Calculated properties

hexagonal La3CuSiS7 (space group P63), (10-10) surface plane / r2SCAN / surface energy 0.7 J/m2
cubic LiPdTe (space group F-43m), (211) surface plane / r²SCAN+rVV10 / surface energy 0.9 J/m2
LaPt (space group Cmcm), (010) surface / r2SCAN / surface energy 0.8 J/m2
cubic IrBe (space group Pm-3m), (310) surface plane / PBE / surface energy 2.6 J/m2
potarite (PdHg), (110) surface plane / PBE / surface energy 0.7 J/m2
hexagonal MgAu3 (space group P63/mmc), (30-31) surface plane / r2SCAN / surface energy 1.0 J/m2
cubic antiperovskite Sr3BiN, (100) surface plane / r²SCAN+rVV10 (remark: may be polar) / surface energy 0.9 J/m2
α-thorium disilicide, (001) surface plane / r²SCAN+rVV10 / surface energy 1.2 J/m2
cubic La3InB (space group Pm-3m), (221) surface plane / r²SCAN+rVV10 / surface energy 0.9 J/m2
hexagonal BaAgP (space group P63/mmc), (10-11) surface plane / PBE / surface energy 0.6 J/m2
tetragonal Pt5GaP (space group P4/mmm), (001) surface plane / r²SCAN+rVV10 / surface energy 1.8 J/m2
MgF2 (space group Pbcn), (010) surface / r2SCAN / surface energy 0.9 J/m2
tetragonal SrPd2As2 (space group I4/mmm), (112) surface plane / r2SCAN / surface energy 0.7 J/m2
YbAu2 (space group Imma), (121) surface / r²SCAN+rVV10 / surface energy 1.1 J/m2
tetragonal Ti2Rh (space group I4/mmm), (110) surface plane / r²SCAN+rVV10 / surface energy 2.6 J/m2
TlBePS4 (space group I-4), (100) surface / r²SCAN+rVV10 / surface energy 0.2 J/m2
epsilon-Fe2N-type tungsten hemicarbide, (10-10) surface plane / r2SCAN / surface energy 3.2 J/m2
tetragonal Hg5In5As6Se4 (space group P-4m2), (001) surface plane, same facet, different termination / PBE / surface energy 0.6 J/m2
Ba3Ir2Ga2 (space group C2/m), (100) surface / r2SCAN / surface energy 0.3 J/m2
monoclinic KNa(N3)2 (space group C2/m), (10-1) surface plane / r²SCAN+rVV10 / surface energy 0.3 J/m2
YWN3 (space group Cc), (010) surface / r2SCAN / surface energy 1.3 J/m2
BaPt (space group P63/mmc), (10-12) surface / r²SCAN+rVV10 / surface energy 0.9 J/m2
cubic Zr2ReOs (space group Fm-3m), (111) surface plane / r2SCAN / surface energy 2.9 J/m2
orthorhombic BaNiAs (space group Cmce), (100) surface plane, spin-restricted / r2SCAN / surface energy 0.6 J/m2